Relaxed structures from a DFT study of the reaction Si-Si + HCl → Si-Cl + H-Si of one molecule with one Si-Si bond in silicon-rich hydrogenated amorphous silicon nitride (SiN:H) with 13% H (modelled as Si52N56H16)

They can include metastable forms, forms that only their symmetry keeps from distorting, and reference structures, such as a clean host or a free molecule. Many lattices were held, and may come from another functional. Learned potentials proposed many of the starting structures, and made any amorphous part.

A cell of the film with the gas or its products, at a minimum along the reaction's path (1 Cl, 17 H, 56 N and 52 Si atoms), relaxed in r2SCAN+rVV10:
126
Lattice="11.4863 -0.1544 0.0192 -0.1547 11.3908 0.1011 0.0189 0.1016 11.1727" pbc="T T T"
N 4.747 5.591 0.228
Si 7.366 6.92 0.174
Si 5.011 3.837 0.439
Si 2.084 3.238 0.55
H 7.66 5.574 0.692
N 8.931 10.488 0.772
N 1.498 1.642 0.943
Si 0.816 10.051 0.887
H 4.17 10.283 0.9
N -0.083 6.684 1.018
Si 4.712 7.145 1.077
Si 9.39 8.913 1.25
N 6.343 7.606 1.423
N 7.895 1.536 1.489
Si 10.396 5.226 1.714
N 11.053 9.011 1.669
Si 7.937 11.254 1.961
N 4.735 3.416 2.1
N 2.002 3.94 2.086
Si 4.805 10.766 2.149
N 6.489 10.318 2.179
Si 0.337 7.759 2.304
N 1.729 10.657 2.274
Si 1.753 0.943 2.587
H 7.382 3.815 2.564
H 8.198 5.42 2.585
Si 4.765 1.713 2.676
N 1.981 8.001 2.738
N 8.616 8.45 2.706
Si 6.906 8.695 2.67
N 9.134 5.726 2.836
Si 7.695 2.43 2.942
Si 0.483 4.174 2.893
Si 3.478 4.452 2.86
Si 3.378 6.884 2.877
H 8.654 11.204 3.249
N 3.219 1.4 3.532
Si 2.269 9.584 3.496
N 4.011 9.87 3.519
N 6.25 1.717 3.616
Si 9.316 7.202 3.721
N 11.04 7.201 3.769
N 0.487 1.038 3.875
N 9.106 2.305 3.929
Si 10.88 2.305 4.048
N 1.115 4.925 4.349
N 6.396 8.562 4.312
N 4.037 7.262 4.427
H 6.753 6.128 4.528
Si 4.76 8.837 4.67
H 8.868 2.735 4.827
Si 2.639 4.05 4.928
Si 0.392 6.393 4.892
N 1.378 9.888 5.045
Si 6.273 0.968 5.126
H 6.236 10.891 5.22
Si 0.844 0.062 5.316
Si 3.174 1.766 5.271
N 8.715 7.453 5.338
Cl 6.128 4.214 5.443
Si 7.018 7.309 5.361
N 10.952 2.822 5.727
N 1.621 7.263 5.673
H 5.489 3.125 5.817
N 4.807 1.482 5.931
H 7.436 1.476 5.878
Si 3.271 6.688 5.852
N 10.662 5.872 6.073
N 3.13 5.015 6.229
N 2.099 0.84 6.287
N 10.938 -0.058 6.442
Si 1.138 8.717 6.38
N 4.571 9.157 6.373
Si 11.205 4.339 6.66
Si 9.823 7.282 6.662
H 4.95 10.037 6.715
Si 10.769 1.604 6.916
N 10.92 8.601 6.859
N 6.409 7.181 7.016
Si 4.719 7.666 7.281
Si 1.864 5.13 7.419
H 7.704 0.004 7.633
Si 5.003 1.401 7.667
H 8.311 4.339 7.691
H 10.334 4.19 7.825
Si 10.772 10.065 7.835
Si 2.013 1.31 7.997
N 9.489 1.91 8.042
N 1.916 8.725 7.991
N 0.518 2.149 8.067
N 3.561 2.108 8.24
N 6.453 2.22 8.178
N 8.995 7.261 8.209
H 4.995 11.371 8.168
N 7.605 4.777 8.278
Si 7.441 6.505 8.288
Si 7.909 1.265 8.37
Si 2.311 7.095 8.582
N 2.126 4.239 8.861
N 4.939 4.556 8.91
N 4.064 7.25 8.882
Si 6.44 3.746 8.996
Si 1.257 9.925 9.096
Si 3.588 3.515 9.21
N 9.579 9.96 9.184
Si 10.771 2.264 9.251
N 1.9 0.191 9.376
Si 9.63 8.175 9.597
Si 5.019 6.112 9.74
N 6.625 6.793 9.778
N 1.245 6.46 9.875
N 10.978 3.778 10.019
N 8.091 0.993 10.059
Si 1.072 4.704 10.13
H 9.011 5.33 10.253
N 10.797 0.963 10.368
Si 9.281 11.261 10.411
Si 0.221 7.597 10.621
N 1.168 9.106 10.67
Si 0.916 0.668 10.842
N 6.492 3.362 10.758
N 3.632 3.203 10.898
Si 9.574 4.184 10.999
Si 7.902 2.386 11.132
N 8.782 8.002 11.108
H 4.141 8.145 11.228

A cell of the film after the reaction (1 Cl, 17 H, 56 N and 52 Si atoms), relaxed in r2SCAN+rVV10:
126
Lattice="11.4863 -0.1544 0.0192 -0.1547 11.3908 0.1011 0.0189 0.1016 11.1727" pbc="T T T"
H 4.078 7.936 0.124
Si 7.381 6.918 0.208
N 4.755 5.519 0.263
Si 5.02 3.743 0.384
Si 2.137 3.231 0.557
H 7.693 5.59 0.763
N 8.927 10.46 0.77
Si 0.846 10.05 0.918
H 4.249 10.243 0.949
N 1.531 1.643 0.973
N -0.085 6.699 1.044
Si 4.725 7.073 1.144
Si 9.403 8.896 1.258
N 6.341 7.657 1.379
N 7.874 1.466 1.468
Si 10.403 5.228 1.731
N 11.061 9.034 1.688
N 4.646 3.183 1.962
Si 7.966 11.207 1.993
N 2.087 3.954 2.087
Si 4.859 10.728 2.211
Si 0.335 7.783 2.325
N 6.534 10.283 2.305
N 1.769 10.657 2.305
H 7.524 3.782 2.362
Si 1.777 0.938 2.61
Si 4.819 1.643 2.692
H 8.228 5.388 2.671
N 1.974 8.022 2.741
N 8.628 8.429 2.713
Si 6.916 8.627 2.701
Si 3.664 4.455 2.822
Si 7.75 2.433 2.875
Si 0.546 4.184 2.854
N 9.166 5.715 2.896
Si 3.334 6.869 2.92
H 8.741 11.205 3.247
Cl 5.69 5.277 3.343
Si 2.302 9.568 3.526
N 3.26 1.376 3.589
N 6.297 1.839 3.649
N 4.048 9.877 3.575
Si 9.323 7.218 3.757
N 11.041 7.245 3.795
N 0.516 1.034 3.895
N 9.159 2.317 3.877
Si 10.93 2.32 4.035
N 1.097 4.977 4.331
N 6.382 8.342 4.319
N 3.899 7.357 4.486
Si 4.782 8.808 4.707
H 8.914 2.766 4.765
Si 2.661 4.3 4.811
Si 0.362 6.422 4.909
N 1.379 9.865 5.063
Si 6.424 1.119 5.167
H 6.91 5.804 5.202
Si 3.321 1.436 5.301
H 6.572 11.056 5.276
N 8.731 7.522 5.371
Si 0.679 11.42 5.421
H 2.476 2.872 5.467
Si 7.049 7.229 5.502
N 10.98 2.829 5.723
N 1.572 7.246 5.751
H 7.499 1.795 5.913
Si 3.251 6.766 5.93
N 4.888 1.367 5.953
N 10.628 5.865 6.075
N 3.165 5.061 6.218
N 2.136 0.741 6.32
N 10.944 -0.058 6.448
Si 1.127 8.72 6.423
N 4.646 9.213 6.402
Si 11.215 4.349 6.655
Si 9.823 7.287 6.692
H 5.178 10.034 6.689
Si 10.79 1.61 6.914
N 10.922 8.605 6.905
N 6.423 7.293 7.15
Si 1.872 5.163 7.409
Si 4.739 7.74 7.355
H 7.739 0.031 7.569
Si 5.04 1.379 7.697
H 10.376 4.182 7.842
H 8.426 4.388 7.793
Si 10.783 10.073 7.865
Si 2.044 1.288 8.02
N 9.52 1.918 8.046
N 1.933 8.733 8.021
N 0.548 2.126 8.064
N 3.58 2.115 8.186
N 6.48 2.216 8.166
N 7.584 4.789 8.201
N 9.018 7.237 8.248
Si 7.447 6.516 8.343
H 5.002 11.371 8.274
Si 7.941 1.266 8.354
Si 2.335 7.104 8.62
N 2.126 4.246 8.831
N 4.957 4.566 8.894
N 4.076 7.263 8.94
Si 6.457 3.748 8.964
Si 1.278 9.932 9.127
Si 3.595 3.527 9.153
N 9.591 9.949 9.197
Si 10.803 2.246 9.26
N 1.94 0.193 9.409
Si 9.656 8.163 9.618
Si 5.025 6.099 9.785
N 6.639 6.754 9.834
N 1.259 6.451 9.895
N 8.113 0.963 10.036
N 10.998 3.761 10.032
Si 1.097 4.689 10.136
H 8.974 5.257 10.247
N 10.822 0.944 10.378
Si 9.296 11.241 10.419
Si 0.242 7.594 10.644
N 6.519 3.327 10.717
N 1.188 9.107 10.695
N 3.628 3.17 10.814
Si 0.945 0.666 10.873
Si 9.586 4.153 11.018
Si 7.912 2.342 11.12
N 8.811 7.978 11.122

A cell of the film with the gas or its products, at a minimum along the reaction's path (1 Cl, 17 H, 56 N and 52 Si atoms), relaxed in r2SCAN+rVV10:
126
Lattice="11.4863 -0.1544 0.0192 -0.1547 11.3908 0.1011 0.0189 0.1016 11.1727" pbc="T T T"
N 4.781 5.612 0.23
Si 7.392 6.931 0.166
Si 5.048 3.865 0.449
Si 2.138 3.238 0.588
H 7.687 5.594 0.696
N 8.939 10.478 0.768
Si 0.86 10.082 0.922
N 1.547 1.648 0.962
H 4.235 10.397 0.95
N -0.088 6.7 1.052
Si 4.729 7.165 1.076
Si 9.422 8.913 1.243
N 6.364 7.626 1.398
N 7.839 1.476 1.484
Si 10.423 5.217 1.737
N 11.083 9.034 1.678
Si 7.972 11.224 1.991
N 4.768 3.464 2.113
N 2.043 3.945 2.121
Si 4.869 10.811 2.224
Si 0.347 7.781 2.33
N 6.531 10.308 2.26
N 1.792 10.658 2.295
H 7.52 3.824 2.405
Si 1.821 0.944 2.598
H 8.223 5.393 2.583
Si 4.84 1.764 2.743
N 8.639 8.442 2.692
Si 6.927 8.667 2.672
N 9.153 5.714 2.837
N 1.993 8.004 2.757
Si 7.756 2.449 2.878
Si 0.515 4.163 2.905
Si 3.51 4.48 2.879
Si 3.391 6.894 2.881
H 8.745 11.206 3.244
N 3.267 1.44 3.545
Si 2.313 9.581 3.518
N 4.053 9.874 3.54
N 6.314 1.907 3.676
Si 9.318 7.193 3.701
N 9.173 2.313 3.847
N 11.038 7.235 3.788
N 0.545 0.992 3.86
Si 10.944 2.242 3.993
N 6.39 8.421 4.283
N 1.108 4.927 4.373
N 4.006 7.273 4.45
H 8.978 2.788 4.735
H 6.646 5.853 4.721
Si 4.784 8.819 4.674
Si 0.369 6.396 4.899
Si 2.642 4.085 4.957
N 1.423 9.869 5.074
Si 0.907 0.053 5.326
Si 3.188 1.837 5.274
N 8.655 7.396 5.292
Si 6.363 2.129 5.353
Si 6.962 7.163 5.351
N 11.006 2.732 5.656
H 6.824 3.51 5.666
N 1.595 7.235 5.718
H 7.374 1.184 5.883
N 4.803 1.723 5.94
Si 3.258 6.706 5.88
N 10.601 5.83 6.016
N 2.158 0.853 6.291
N 3.153 5.036 6.268
N 10.99 -0.088 6.438
Si 1.153 8.705 6.409
N 4.633 9.193 6.366
Si 11.228 4.268 6.537
Si 9.756 7.296 6.605
H 5.075 10.059 6.674
Si 10.796 1.575 6.902
N 10.923 8.566 6.872
N 6.368 7.141 7.003
Si 4.725 7.702 7.28
Si 1.851 5.138 7.446
Si 4.997 1.457 7.642
H 10.282 3.896 7.58
H 7.689 -0.026 7.652
H 8.346 4.378 7.674
Si 10.793 10.063 7.843
H 5.128 0.017 7.957
Si 2.04 1.314 8.009
N 9.514 1.847 8.039
N 1.921 8.711 8.034
N 0.535 2.132 8.057
N 8.89 7.441 8.143
N 6.482 2.233 8.159
N 7.619 4.813 8.241
N 3.568 2.115 8.295
Si 7.427 6.548 8.273
H 11.29 6.866 8.255
Si 7.921 1.24 8.364
Si 2.386 7.106 8.68
Cl 10.843 5.745 8.753
N 2.119 4.247 8.892
N 4.96 4.566 8.915
N 4.123 7.279 8.885
Si 6.47 3.764 8.987
Si 1.276 9.936 9.126
Si 3.598 3.534 9.231
N 9.583 10.008 9.175
Si 10.803 2.232 9.253
N 1.917 0.2 9.387
Si 9.628 8.253 9.586
Si 5.052 6.122 9.745
N 6.65 6.802 9.78
N 8.099 0.986 10.055
N 11.043 3.679 10.141
N 1.551 6.527 10.146
Si 1.147 4.73 10.219
H 8.942 5.129 10.328
N 10.821 0.945 10.384
Si 9.295 11.27 10.417
N 6.524 3.37 10.749
Si 0.345 7.633 10.694
N 1.238 9.161 10.715
Si 0.944 0.68 10.862
N 3.671 3.223 10.918
Si 7.898 2.348 11.141
Si 9.61 4.064 11.099
N 8.815 8.005 11.097
H 4.144 8.173 11.244

A cell of the film after the reaction (1 Cl, 17 H, 56 N and 52 Si atoms), relaxed in r2SCAN+rVV10:
126
Lattice="11.4863 -0.1544 0.0192 -0.1547 11.3908 0.1011 0.0189 0.1016 11.1727" pbc="T T T"
Si 7.429 6.933 0.079
N 4.845 5.605 0.219
Si 5.061 3.866 0.45
Si 2.146 3.169 0.587
H 7.767 5.622 0.635
N 8.917 10.444 0.707
N 1.541 1.582 0.944
Si 0.828 10.004 0.935
H 4.236 10.41 0.941
Si 4.75 7.155 1.044
N 0.07 6.626 1.129
Si 9.435 8.885 1.17
N 6.39 7.648 1.298
N 7.865 1.466 1.492
Si 10.468 5.162 1.714
N 11.059 8.992 1.724
Si 7.991 11.203 1.962
N 4.776 3.457 2.114
N 2.041 3.872 2.125
N 6.542 10.302 2.24
Si 4.882 10.812 2.214
N 1.759 10.633 2.302
H 7.56 3.8 2.427
Si 0.359 7.773 2.392
H 8.259 5.407 2.462
Si 1.811 0.926 2.6
N 8.639 8.389 2.61
Si 6.935 8.648 2.607
Si 4.847 1.756 2.745
N 9.185 5.694 2.771
N 2.008 8.008 2.768
Si 7.775 2.421 2.9
Si 0.523 4.129 2.918
Si 3.502 4.458 2.868
Si 3.399 6.879 2.86
H 8.793 11.155 3.195
N 3.269 1.417 3.541
Si 2.32 9.584 3.532
N 4.061 9.872 3.523
N 6.317 1.9 3.687
Si 9.317 7.165 3.655
N 11.029 7.192 3.813
N 0.551 1.025 3.89
N 9.175 2.275 3.901
Si 10.94 2.28 4.068
N 6.392 8.374 4.21
N 1.126 4.938 4.351
N 4.008 7.256 4.433
H 6.649 5.803 4.602
Si 4.802 8.801 4.634
H 8.933 2.679 4.811
Si 0.364 6.366 4.929
Si 2.635 4.078 4.952
N 1.422 9.865 5.078
N 8.65 7.334 5.234
Si 0.9 0.051 5.328
Si 3.176 1.821 5.274
Si 6.958 7.098 5.265
Si 6.326 2.198 5.357
H 6.693 3.612 5.64
N 10.968 2.823 5.746
N 1.583 7.23 5.726
H 7.398 1.333 5.898
N 4.787 1.721 5.945
Si 3.242 6.708 5.862
N 10.62 5.849 6.099
N 2.158 0.832 6.298
N 3.142 5.036 6.259
N 4.674 9.184 6.322
N 10.966 -0.051 6.402
Si 1.102 8.693 6.411
Si 9.756 7.307 6.571
H 5.121 10.047 6.629
Si 11.208 4.334 6.693
N 10.86 8.63 6.766
Si 10.791 1.591 6.92
N 6.338 7.053 6.904
Si 4.745 7.691 7.225
Si 1.871 5.136 7.465
H 7.652 0.04 7.59
Si 4.997 1.421 7.64
H 8.332 4.312 7.656
Si 10.703 10.088 7.787
H 10.377 4.135 7.884
Si 2.04 1.247 8.027
N 9.508 1.884 8.05
N 8.807 7.423 8.032
N 1.864 8.666 8.044
H 5.011 11.37 8.022
N 0.537 2.069 8.079
N 6.455 2.234 8.157
N 7.603 4.767 8.2
Si 7.389 6.485 8.182
N 3.572 2.032 8.341
Si 7.907 1.266 8.351
Si 2.465 7.082 8.675
N 2.107 4.144 8.839
N 4.189 7.307 8.836
N 4.941 4.552 8.909
Si 6.453 3.75 8.987
N 9.319 10.175 8.988
Si 1.167 9.852 9.122
Si 3.602 3.487 9.231
Si 10.807 2.179 9.269
H 10.785 8.442 9.262
Si 9.329 8.453 9.344
N 1.886 0.097 9.393
Cl 11.01 6.251 9.359
Si 5.057 6.117 9.724
N 6.667 6.78 9.71
N 8.061 1.024 10.05
N 11.078 3.598 10.149
Si 1.18 4.613 10.194
H 8.94 5.042 10.231
N 2.024 6.358 10.281
N 10.805 0.869 10.372
Si 9.221 11.29 10.365
N 1.13 9.013 10.71
N 6.532 3.381 10.752
Si 0.924 0.602 10.856
N 3.687 3.209 10.925
Si 0.777 7.313 10.851
N 8.873 8.011 10.96
Si 9.643 4.047 11.051
Si 7.905 2.366 11.154
H 4.132 8.155 11.224
